Relaxed structures from a DFT study of atomic O adsorbed on Ir(111) precovered with 7.8 CO per nm²

They can include metastable forms and reference structures, such as a clean host or a free molecule. Learned potentials proposed many of the starting structures, and made any amorphous part.

A slab (C8Ir96O9), relaxed in rev-vdW-DF2 with the first 64 atoms held:
113
Lattice="10.9144 0 0 -5.4572 9.4522 0 0 0 27.5" pbc="T T F"
Ir 1.364 0.788 6
Ir 4.093 0.788 6
Ir 6.822 0.788 6
Ir 9.55 0.788 6
Ir 0 3.151 6
Ir 2.729 3.151 6
Ir 5.457 3.151 6
Ir 8.186 3.151 6
Ir -1.364 5.514 6
Ir 1.364 5.514 6
Ir 4.093 5.514 6
Ir 6.822 5.514 6
Ir -2.729 7.877 6
Ir 0 7.877 6
Ir 2.729 7.877 6
Ir 5.457 7.877 6
Ir 0 0 8.228
Ir 2.729 0 8.228
Ir 5.457 0 8.228
Ir 8.186 0 8.228
Ir -1.364 2.363 8.228
Ir 1.364 2.363 8.228
Ir 4.093 2.363 8.228
Ir 6.822 2.363 8.228
Ir -2.729 4.726 8.228
Ir 0 4.726 8.228
Ir 2.729 4.726 8.228
Ir 5.457 4.726 8.228
Ir -4.093 7.089 8.228
Ir -1.364 7.089 8.228
Ir 1.364 7.089 8.228
Ir 4.093 7.089 8.228
Ir 0 1.575 10.456
Ir 2.729 1.575 10.456
Ir 5.457 1.575 10.456
Ir 8.186 1.575 10.456
Ir -1.364 3.938 10.456
Ir 1.364 3.938 10.456
Ir 4.093 3.938 10.456
Ir 6.822 3.938 10.456
Ir -2.729 6.301 10.456
Ir 0 6.301 10.456
Ir 2.729 6.301 10.456
Ir 5.457 6.301 10.456
Ir -4.093 8.665 10.456
Ir -1.364 8.665 10.456
Ir 1.364 8.665 10.456
Ir 4.093 8.665 10.456
Ir 1.364 0.788 12.684
Ir 4.093 0.788 12.684
Ir 6.822 0.788 12.684
Ir 9.55 0.788 12.684
Ir 0 3.151 12.684
Ir 2.729 3.151 12.684
Ir 5.457 3.151 12.684
Ir 8.186 3.151 12.684
Ir -1.364 5.514 12.684
Ir 1.364 5.514 12.684
Ir 4.093 5.514 12.684
Ir 6.822 5.514 12.684
Ir -2.729 7.877 12.684
Ir 0 7.877 12.684
Ir 2.729 7.877 12.684
Ir 5.457 7.877 12.684
Ir 0.013 0.003 14.894
Ir 8.176 0.011 14.905
Ir -1.353 2.356 14.877
Ir 1.368 2.351 14.894
Ir 4.104 2.361 14.908
Ir 6.808 2.361 14.883
Ir -2.734 4.739 14.883
Ir -0.015 4.729 14.905
Ir 2.735 4.726 14.881
Ir -4.085 7.081 14.908
Ir 1.354 7.095 14.896
Ir 4.097 7.083 14.881
Ir -2.706 9.439 14.891
Ir 5.463 4.723 14.957
Ir -1.35 7.09 14.953
Ir 0.007 9.44 14.953
Ir 2.724 1.569 17.044
Ir 1.359 3.915 17.03
Ir 2.738 6.296 17.024
Ir -4.09 8.672 17.044
Ir 4.11 8.681 17.031
Ir 8.23 1.576 17.088
Ir -1.342 3.9 17.088
Ir 6.849 3.922 17.08
Ir 0.05 1.546 17.305
Ir 5.465 1.588 17.265
Ir 4.057 3.947 17.282
Ir 0.041 6.246 17.274
Ir -2.735 6.288 17.265
Ir 5.431 6.329 17.282
Ir -1.386 8.677 17.273
Ir 1.432 8.656 17.274
O 8.222 3.13 18.441
C 5.655 1.754 19.099
C 3.691 3.966 19.097
C -2.783 6.041 19.099
C 0.25 5.974 19.095
C 5.232 6.636 19.098
C 1.771 8.613 19.096
C -1.541 8.767 19.115
C 0.04 1.552 19.151
O 5.798 1.867 20.238
O 3.448 3.994 20.227
O 0.387 5.789 20.228
O -2.809 5.861 20.239
O 5.086 6.832 20.227
O 1.999 8.588 20.228
O 0.037 1.554 20.305
O -1.63 8.819 20.266

A slab (C8Ir96O9), relaxed in rev-vdW-DF2 with the first 64 atoms held:
113
Lattice="10.9144 0 0 -5.4572 9.4522 0 0 0 27.5" pbc="T T F"
Ir 1.364 0.788 6
Ir 4.093 0.788 6
Ir 6.822 0.788 6
Ir 9.55 0.788 6
Ir 0 3.151 6
Ir 2.729 3.151 6
Ir 5.457 3.151 6
Ir 8.186 3.151 6
Ir -1.364 5.514 6
Ir 1.364 5.514 6
Ir 4.093 5.514 6
Ir 6.822 5.514 6
Ir -2.729 7.877 6
Ir 0 7.877 6
Ir 2.729 7.877 6
Ir 5.457 7.877 6
Ir 0 0 8.228
Ir 2.729 0 8.228
Ir 5.457 0 8.228
Ir 8.186 0 8.228
Ir -1.364 2.363 8.228
Ir 1.364 2.363 8.228
Ir 4.093 2.363 8.228
Ir 6.822 2.363 8.228
Ir -2.729 4.726 8.228
Ir 0 4.726 8.228
Ir 2.729 4.726 8.228
Ir 5.457 4.726 8.228
Ir -4.093 7.089 8.228
Ir -1.364 7.089 8.228
Ir 1.364 7.089 8.228
Ir 4.093 7.089 8.228
Ir 0 1.575 10.456
Ir 2.729 1.575 10.456
Ir 5.457 1.575 10.456
Ir 8.186 1.575 10.456
Ir -1.364 3.938 10.456
Ir 1.364 3.938 10.456
Ir 4.093 3.938 10.456
Ir 6.822 3.938 10.456
Ir -2.729 6.301 10.456
Ir 0 6.301 10.456
Ir 2.729 6.301 10.456
Ir 5.457 6.301 10.456
Ir -4.093 8.665 10.456
Ir -1.364 8.665 10.456
Ir 1.364 8.665 10.456
Ir 4.093 8.665 10.456
Ir 1.364 0.788 12.684
Ir 4.093 0.788 12.684
Ir 6.822 0.788 12.684
Ir 9.55 0.788 12.684
Ir 0 3.151 12.684
Ir 2.729 3.151 12.684
Ir 5.457 3.151 12.684
Ir 8.186 3.151 12.684
Ir -1.364 5.514 12.684
Ir 1.364 5.514 12.684
Ir 4.093 5.514 12.684
Ir 6.822 5.514 12.684
Ir -2.729 7.877 12.684
Ir 0 7.877 12.684
Ir 2.729 7.877 12.684
Ir 5.457 7.877 12.684
Ir 0.01 0.013 14.906
Ir 8.179 0.013 14.905
Ir 1.372 2.341 14.901
Ir 6.806 2.35 14.88
Ir -1.356 2.357 14.873
Ir 4.097 2.355 14.92
Ir -2.726 4.738 14.877
Ir -0.013 4.73 14.904
Ir 2.728 4.721 14.88
Ir 5.466 4.705 14.912
Ir -4.074 7.095 14.906
Ir 1.346 7.097 14.899
Ir 4.103 7.092 14.875
Ir -2.725 9.437 14.927
Ir 0.004 9.438 14.948
Ir -1.363 7.095 14.962
Ir 1.377 3.923 17.031
Ir 2.769 6.302 17.029
Ir 5.441 6.295 17.037
Ir 4.103 8.651 17.032
Ir 2.729 1.587 17.062
Ir 8.218 1.577 17.085
Ir -1.357 3.916 17.067
Ir 6.833 3.936 17.074
Ir 0.027 1.594 17.289
Ir 5.461 1.592 17.267
Ir 4.077 3.975 17.302
Ir 0.047 6.244 17.276
Ir -2.743 6.27 17.279
Ir -4.127 8.653 17.285
Ir -1.362 8.669 17.26
Ir 1.44 8.653 17.277
O 8.198 3.139 18.425
C 5.631 1.766 19.102
C -0.065 1.863 19.118
C 3.872 4.197 19.126
C 0.234 5.945 19.096
C -2.884 5.973 19.101
C -4.396 8.574 19.112
C 1.789 8.613 19.096
C -1.372 8.688 19.108
O 5.76 1.889 20.242
O 0.353 5.737 20.226
O -2.964 5.767 20.235
O -4.589 8.516 20.25
O 2.028 8.59 20.226
O -0.13 2.061 20.253
O 3.729 4.359 20.261
O -1.371 8.679 20.264

A slab (C8Ir96O9), relaxed in rev-vdW-DF2 with the first 64 atoms held:
113
Lattice="10.9144 0 0 -5.4572 9.4522 0 0 0 27.5" pbc="T T F"
Ir 1.364 0.788 6
Ir 4.093 0.788 6
Ir 6.822 0.788 6
Ir 9.55 0.788 6
Ir 0 3.151 6
Ir 2.729 3.151 6
Ir 5.457 3.151 6
Ir 8.186 3.151 6
Ir -1.364 5.514 6
Ir 1.364 5.514 6
Ir 4.093 5.514 6
Ir 6.822 5.514 6
Ir -2.729 7.877 6
Ir 0 7.877 6
Ir 2.729 7.877 6
Ir 5.457 7.877 6
Ir 0 0 8.228
Ir 2.729 0 8.228
Ir 5.457 0 8.228
Ir 8.186 0 8.228
Ir -1.364 2.363 8.228
Ir 1.364 2.363 8.228
Ir 4.093 2.363 8.228
Ir 6.822 2.363 8.228
Ir -2.729 4.726 8.228
Ir 0 4.726 8.228
Ir 2.729 4.726 8.228
Ir 5.457 4.726 8.228
Ir -4.093 7.089 8.228
Ir -1.364 7.089 8.228
Ir 1.364 7.089 8.228
Ir 4.093 7.089 8.228
Ir 0 1.575 10.456
Ir 2.729 1.575 10.456
Ir 5.457 1.575 10.456
Ir 8.186 1.575 10.456
Ir -1.364 3.938 10.456
Ir 1.364 3.938 10.456
Ir 4.093 3.938 10.456
Ir 6.822 3.938 10.456
Ir -2.729 6.301 10.456
Ir 0 6.301 10.456
Ir 2.729 6.301 10.456
Ir 5.457 6.301 10.456
Ir -4.093 8.665 10.456
Ir -1.364 8.665 10.456
Ir 1.364 8.665 10.456
Ir 4.093 8.665 10.456
Ir 1.364 0.788 12.684
Ir 4.093 0.788 12.684
Ir 6.822 0.788 12.684
Ir 9.55 0.788 12.684
Ir 0 3.151 12.684
Ir 2.729 3.151 12.684
Ir 5.457 3.151 12.684
Ir 8.186 3.151 12.684
Ir -1.364 5.514 12.684
Ir 1.364 5.514 12.684
Ir 4.093 5.514 12.684
Ir 6.822 5.514 12.684
Ir -2.729 7.877 12.684
Ir 0 7.877 12.684
Ir 2.729 7.877 12.684
Ir 5.457 7.877 12.684
Ir 0.02 0.017 14.898
Ir 2.75 0.007 14.916
Ir 8.171 0.011 14.903
Ir -1.356 2.358 14.873
Ir 1.369 2.352 14.911
Ir 4.095 2.355 14.948
Ir 6.806 2.351 14.877
Ir -2.723 4.74 14.878
Ir -0.007 4.72 14.91
Ir 2.728 4.707 14.886
Ir 5.468 4.699 14.902
Ir -4.069 7.095 14.892
Ir 1.345 7.094 14.899
Ir 4.09 7.086 14.872
Ir -1.354 7.09 14.953
Ir -0.002 9.443 14.955
Ir 1.361 3.932 17.041
Ir 2.765 6.304 17.027
Ir 5.452 6.32 17.03
Ir 4.126 8.637 17.031
Ir 8.208 1.578 17.068
Ir -1.357 3.914 17.086
Ir 6.843 3.942 17.069
Ir -4.11 8.648 17.054
Ir -0.009 1.541 17.291
Ir 2.712 1.588 17.269
Ir 5.488 1.587 17.268
Ir 4.1 4.001 17.288
Ir 0.037 6.24 17.277
Ir -2.77 6.3 17.285
Ir 1.445 8.647 17.279
Ir -1.364 8.651 17.257
O 8.198 3.148 18.428
C -0.311 1.504 19.116
C 2.62 1.695 19.111
C 5.702 1.746 19.099
C 4.086 4.372 19.104
C 0.187 5.911 19.095
C -3.034 6.098 19.107
C -1.367 8.582 19.105
C 1.797 8.574 19.097
O -0.534 1.476 20.248
O 5.847 1.856 20.239
O 4.086 4.627 20.231
O 0.278 5.679 20.224
O -3.207 5.953 20.239
O 2.036 8.527 20.226
O 2.568 1.785 20.262
O -1.345 8.528 20.258

A slab (C8Ir96O8), relaxed in rev-vdW-DF2 with the first 64 atoms held:
112
Lattice="10.9144 0 0 -5.4572 9.4522 0 0 0 27.5" pbc="T T F"
Ir 1.364 0.788 6
Ir 4.093 0.788 6
Ir 6.822 0.788 6
Ir 9.55 0.788 6
Ir 0 3.151 6
Ir 2.729 3.151 6
Ir 5.457 3.151 6
Ir 8.186 3.151 6
Ir -1.364 5.514 6
Ir 1.364 5.514 6
Ir 4.093 5.514 6
Ir 6.822 5.514 6
Ir -2.729 7.877 6
Ir 0 7.877 6
Ir 2.729 7.877 6
Ir 5.457 7.877 6
Ir 0 0 8.228
Ir 2.729 0 8.228
Ir 5.457 0 8.228
Ir 8.186 0 8.228
Ir -1.364 2.363 8.228
Ir 1.364 2.363 8.228
Ir 4.093 2.363 8.228
Ir 6.822 2.363 8.228
Ir -2.729 4.726 8.228
Ir 0 4.726 8.228
Ir 2.729 4.726 8.228
Ir 5.457 4.726 8.228
Ir -4.093 7.089 8.228
Ir -1.364 7.089 8.228
Ir 1.364 7.089 8.228
Ir 4.093 7.089 8.228
Ir 0 1.575 10.456
Ir 2.729 1.575 10.456
Ir 5.457 1.575 10.456
Ir 8.186 1.575 10.456
Ir -1.364 3.938 10.456
Ir 1.364 3.938 10.456
Ir 4.093 3.938 10.456
Ir 6.822 3.938 10.456
Ir -2.729 6.301 10.456
Ir 0 6.301 10.456
Ir 2.729 6.301 10.456
Ir 5.457 6.301 10.456
Ir -4.093 8.665 10.456
Ir -1.364 8.665 10.456
Ir 1.364 8.665 10.456
Ir 4.093 8.665 10.456
Ir 1.364 0.788 12.684
Ir 4.093 0.788 12.684
Ir 6.822 0.788 12.684
Ir 9.55 0.788 12.684
Ir 0 3.151 12.684
Ir 2.729 3.151 12.684
Ir 5.457 3.151 12.684
Ir 8.186 3.151 12.684
Ir -1.364 5.514 12.684
Ir 1.364 5.514 12.684
Ir 4.093 5.514 12.684
Ir 6.822 5.514 12.684
Ir -2.729 7.877 12.684
Ir 0 7.877 12.684
Ir 2.729 7.877 12.684
Ir 5.457 7.877 12.684
Ir 0.013 0.002 14.896
Ir -1.354 2.357 14.893
Ir 1.369 2.351 14.896
Ir 4.107 2.358 14.911
Ir 6.812 2.361 14.896
Ir -2.732 4.736 14.896
Ir 0.002 4.739 14.884
Ir 2.737 4.725 14.882
Ir 5.45 4.731 14.935
Ir -4.081 7.08 14.911
Ir 1.355 7.095 14.902
Ir 4.098 7.082 14.882
Ir -2.705 9.438 14.895
Ir 2.718 9.444 14.884
Ir -1.349 7.089 14.954
Ir 0.008 9.439 14.954
Ir 2.716 1.567 17.046
Ir 8.22 1.582 17.041
Ir -1.353 3.906 17.041
Ir 1.36 3.913 17.032
Ir 6.852 3.921 17.049
Ir 2.742 6.294 17.028
Ir -4.092 8.679 17.046
Ir 4.113 8.681 17.032
Ir 0.011 1.569 17.308
Ir 5.497 1.6 17.273
Ir 4.062 3.944 17.282
Ir 0.043 6.244 17.278
Ir -2.73 6.255 17.273
Ir 5.438 6.325 17.282
Ir -1.391 8.68 17.268
Ir 1.435 8.656 17.278
C 5.718 1.776 19.101
C 3.716 3.96 19.099
C -2.772 5.974 19.101
C 0.254 5.971 19.097
C 5.251 6.618 19.099
C 1.778 8.609 19.097
C -1.527 8.758 19.112
C 0.004 1.573 19.153
O 5.879 1.894 20.24
O 3.481 3.981 20.231
O -2.794 5.776 20.239
O 0.393 5.79 20.23
O 5.116 6.811 20.231
O 2.005 8.579 20.23
O -0.001 1.576 20.308
O -1.603 8.801 20.265
